Simulation summary

trigonal InAl3N2P2 in P3m1 was studied in PBEsol, where its frequency of the lowest Γ-point optical mode (negative values denote imaginary frequencies) equals 70.73 cm-1.

Within LDA, orthorhombic GeO in Pmn21 (remark: without LO-TO splitting) is found to have an ω_max(Γ) of 614 cm-1.